{"formula": "gas-phase dissociative ionization e⁻ + CoCl2(PMe3) → CoCl2⁺ + PMe3 + 2 e⁻", "xc": "ωB97M-V//ωB97X-D3(BJ)", "remark": "not checked against measurements", "0 K thermochemical threshold energy [eV]": 12.12}
{"formula": "PF3⁻ formation from gaseous RhCl(PF3) by electron-induced ion-pair dissociation, leaving RhCl⁺", "xc": "ωB97M-V//ωB97X-D3(BJ)", "remark": "not checked against measurements; a ground state's spin is unsure", "0 K thermochemical threshold energy [eV]": 11.02}
{"formula": "dissociative electron capture by gaseous Rh(SiH3)(CO)4 to form the Rh(SiH3)(CO)3⁻ anion and neutral CO", "xc": "PBE0-D3(BJ)//ωB97X-D3(BJ)", "remark": "not checked against measurements", "0 K thermochemical threshold energy [eV]": -0.82}
{"formula": "gas-phase dissociative electron attachment e⁻ + ZnEt(OSiMe3) → Zn(OSiMe3) + C2H5⁻", "xc": "PBE0-D3(BJ)//ωB97X-D3(BJ)", "remark": "not checked against measurements", "0 K thermochemical threshold energy [eV]": 3.28}
{"formula": "the gas-phase dissociative ionization e⁻ + IrOBr4 → IrOBr3 + Br⁺ + 2 e⁻", "xc": "CCSD(T)//ωB97X-D3(BJ)", "remark": "not checked against measurements; some of this molecule's thresholds have a large triples correction", "0 K thermochemical threshold energy [eV]": 12.49}
{"formula": "gas-phase ion-pair dissociation e⁻ + BeBr2 → BeBr⁺ + Br⁻ + e⁻", "xc": "PBE0-D3(BJ)//ωB97X-D3(BJ)", "remark": "not checked against measurements", "0 K thermochemical threshold energy [eV]": 10.09}
{"formula": "gas-phase dissociative electron attachment e⁻ + In(C5Me5)Me → InMe + C5Me5⁻", "xc": "r2SCAN-D4//ωB97X-D3(BJ)", "remark": "not checked against measurements", "0 K thermochemical threshold energy [eV]": -0.16}
{"formula": "gas-phase dissociative ionization e⁻ + VO(OMe)2 → V(OMe)2⁺ + O + 2 e⁻", "xc": "CCSD(T)//ωB97X-D3(BJ)", "remark": "not checked against measurements; some of this molecule's thresholds have a large triples correction", "0 K thermochemical threshold energy [eV]": 13.40}
{"formula": "CF3⁻ formation from gaseous BH2(CF3) by electron-induced ion-pair dissociation, leaving BH2⁺", "xc": "ωB97M-V//ωB97X-D3(BJ)", "remark": "not checked against measurements", "0 K thermochemical threshold energy [eV]": 10.82}
{"formula": "the gas-phase dissociative ionization e⁻ + CrOF4 → CrF4 + O⁺ + 2 e⁻", "xc": "PBE0-D3(BJ)//ωB97X-D3(BJ)", "remark": "not checked against measurements", "0 K thermochemical threshold energy [eV]": 15.14}
{"formula": "the gas-phase dissociative electron attachment e⁻ + Al(NMe2)2 → Al(NMe2) + NMe2⁻", "xc": "CCSD(T)//ωB97X-D3(BJ)", "remark": "not checked against measurements", "0 K thermochemical threshold energy [eV]": 1.50}
{"formula": "Br atom elimination from ReBr4 upon gas-phase electron capture to leave the ReBr3⁻ anion", "xc": "B2GP-PLYP-D3(BJ)//ωB97X-D3(BJ)", "remark": "not checked against measurements", "0 K thermochemical threshold energy [eV]": 0.43}